DFT results

When Ga2SiS (space group I-42d) is calculated with DD-RSH-CAM, the calculated E_g is 2.06 eV.
We ran BLYP on ordered Mg₀.₅Zn₀.₅O (space group P4̄m2) (uniaxial strain ε = -1% along [001]) and found that its calculated E_g is 2.01 eV. In the lab, Mg0.5Zn0.5O (alloy) shows a band gap of 4.5 eV (film).
We ran optB88-vdW on CoPd (space group P4/mmm) and found that its N(E) within ~0.2 eV of E_F is 1.272 states/eV per atom, its Fermi-surface average of v_F is 3.094 10⁵ m/s, its spin polarisation of the electronic states near the Fermi level is -77.88 % and its maximum local spin moment is 1.873 μB. Experiment gives CoPd (phase not stated) an ordered moment of 2 μB (for Co, neutron diffraction).
We ran r²SCAN+SOC on In2PdNi (space group P4/mmm) and found that its N(E) within ~0.2 eV of E_F is 0.381 states/eV per atom and its Fermi-surface average of v_F is 8.289 10⁵ m/s.
When Ag2CoSnS4 (space group I-42m) is calculated with r²SCAN+rVV10 (remark: not the ground state), the mean atomic volume is 22.1 Å3/atom.
We ran HSE06 on N₂SiZn (space group I4̄2d) (P = 5 GPa) and found that its calculated smallest valence-to-conduction band gap at the same k-point is 4.832 eV.
When CdFe₂PSi (space group I4mm) is calculated with MACE-MPA-0 (machine-learned potential) (remark: without LO-TO splitting), the highest-frequency Γ mode without LO–TO splitting is 362 1/cm.
When Cd3HgSe2STe (space group Cm) is calculated with SOGGA11, the hole effective mass (harmonic mean over directions) is 0.347 m0, the largest normal-mode wavenumber at the simulation cell's Brillouin-zone center is 223.0 1/cm and the alloy formation enthalpy from the Cm parent compounds Cd₃HgSe₃Te and Cd₃HgS₃Te is 0.649 meV per atom.
When As₄CaMg₅ (space group P3̄m1) is calculated with MS1, the CBM effective mass is 0.36 m0.
When HfInLiPd (space group F4̄3m) is calculated with DD-RSH-CAM, the calculated E_g is 0.58 eV.
We ran r²SCAN+rVV10 on WCo (space group Pmma) (+0.75% biaxial strain in the (001) plane) and found that its N(E) within ~0.2 eV of E_F is 0.815 states/eV per atom, its Fermi-surface average of v_F is 3.983 10⁵ m/s, its total energy per atom referenced to zero strain is 2.508 meV per atom and its direction-averaged in-plane stress σ_ip (positive for tension) is 4.297 GPa.
We ran rVV10 on ordered SnS₁.₅Te₀.₅ (space group P3m1) (fixed Zr₂S₃Te cell) (remark: without LO-TO splitting) and found that its highest-frequency Γ mode without LO–TO splitting is 313 1/cm.
We ran LDA on Al₄O₁₀SnTi (space group Amm2) (remark: doubtful: it includes the strain energy of another functional's geometry) and found that its E_f is -3.15 eV per atom.
We ran PBEsol on CuLa₃Se₇Sn (space group P6₃) (uniaxial strain ε = -4.5% along [112̄0]) and found that its mean atomic volume is 25.1 Å3/atom.
We ran PBEsol on ordered Cd₀.₅Hg₀.₅PbS₁.₅Se₀.₅ (space group Pm) and found that its lowest optical-branch frequency at the BZ center (negative for an imaginary mode) is 11.85 1/cm.
We ran PBEsol on stannite Cu₂HgSnTe₄ (under biaxial strain of +0.75% in the (001) plane) (remark: without LO-TO splitting) and found that its highest-frequency Γ mode without LO–TO splitting is 183 1/cm.